Computed values

S2 Sn1 Te2 Zr1, 2D sheet by SOGGA (remark: doubtful) → vacuum work function 5.28 eV
monoclinic B2 Fe1 Ni1 (space group P2<sub>1</sub>/m, No. 11), (010) facet, 4.5 Å film by DFT-PBEsol → vacuum work function 5.15 eV
monoclinic Cu4 La3 Ru2 (space group C2/m, No. 12), (010) facet, 4.2 Å film by vdW-DF3-opt2 → vacuum work function 3.53 eV
monoclinic Au5 In2 (space group C2/c, No. 15), (110) facet, 9.6 Å film by DFT-PBEsol (remark: doubtful: the cells may differ in a second way, such as a distortion that only some of them made, so their differences needn't come from the stated change) → vacuum work function 4.71 eV
tetragonal Ir5 Sc4 Y1 (space group P4/mmm, No. 123), (110) facet, 9.1 Å film by r²SCAN+rVV10 → vacuum work function 4.14 eV
tetragonal Au4 Sc1 (space group I4/m, No. 87), (001) facet, 4.0 Å film by DFT-r2SCAN → vacuum work function 4.50 eV
Mn1 Te6 Ti2, neutral missing Ti atom (V<sub>Ti</sub>) in a sheet, 27-atom cell by DFT-r2SCAN → vacuum work function 4.92 eV
monoclinic Fe3 Ni2 Pt4 (space group C2/m, No. 12), (100) facet, 7.8 Å film by DFT-PBEsol → vacuum work function 4.77 eV
Ti3VC2N2 (space group C2/m), (010) surface, 6.0 Å film by DFT-r2SCAN → vacuum work function 3.69 eV
tetragonal Ag7 Cu3 (space group P4mm, No. 99), (110) facet, 8.0 Å film by DFT-HSE06 → vacuum work function 4.15 eV
In1 Mg1 Ni2, (10-10)-oriented film, about 11 Å thick (on the ordered crystal's own axes), with Tl for the outermost In by DFT-HSE06 → vacuum work function 4.36 eV
tetragonal Al1 Cu2 Ta1 (space group P4/mmm, No. 123), (110) facet, 8.1 Å film by r²SCAN+SOC → vacuum work function 4.42 eV
trigonal Au6 Ca2 Sb1 (space group P-3m1, No. 164), (10-10) facet, 16.5 Å film by DFT-r2SCAN → vacuum work function 3.83 eV
tetragonal Pd1 Rh2 Ti3 (space group P4/mmm, No. 123), (110) facet, 4.1 Å film by MS1 → vacuum work function 4.10 eV
U2Ni2Sn (space group P4/mbm), (100) surface, 6.7 Å film by DFT-HSE06 → vacuum work function 3.37 eV
trigonal ordered Hf<sub>0.5</sub>Ti<sub>1.5</sub>BiP (space group P3m1, No. 156), (11-20) facet, 9.2 Å film by DFT-HSE06 → vacuum work function 4.20 eV